First-principles data

When K2CdZnSb2 [P-6m2] is calculated with PET-MAD-S 1.6 (machine-learned potential), the modulus of rigidity (Hill average) is 18.38 GPa, the Hill-averaged Young's modulus is 44.28 GPa, the C11 is 80.66 GPa, the C12 is 23.59 GPa, the C13 is 9.55 GPa and the C33 is 23.35 GPa.
We ran DFT-PBEsol on FeMnLa2O6 [P4/mmm] (at 5 GPa) and found that its atomic volume is 10.9 Å^3/atom.
When Hf3Si3N8 [R3] (+1.5% uniaxial strain along [1-100], other dimensions held) is calculated with DFT-PBEsol, the mean nearest-neighbour distance is 1.805 Å, the shortest Hf–X distance (X in the first shell) is 1.961 Å and the d_max from Hf to its first coordination shell is 2.202 Å.
When AlGaIn2O6 [Cm] (-2% uniaxial strain along [010]) is calculated with DFT-PBEsol, the a is 12.24 Å, the unit-cell edge length b is 3.064 Å, the cell length c is 6.411 Å, the density ρ is 6.076 g/cm^3, the mean nearest-neighbour distance is 1.928 Å and the shortest In–X distance (X in the first shell) is 1.992 Å.
When PtNi3Sn2Si2 [Pm] is calculated with DFT-PBE, the mean density of states in a window of roughly ±0.2 eV centred on EF is 0.301 states/eV per atom.
When NbTaLiNaO6 [R3] is calculated with DFT-PBEsol, the a is 5.281 Å, the cell length c is 14.85 Å, the density ρ is 5.554 g/cm^3 and the mean nearest-neighbour distance is 1.977 Å.
We ran mBJ on rutile ZnF2 [P42/mnm] and found that its hole effective mass (harmonic mean over directions) is 2.774 m_e.
We ran r2SCAN+D3(BJ) on SiGeN2F2 [Cmmm] (at 6 GPa) and found that its computed energy band gap is 1.94 eV.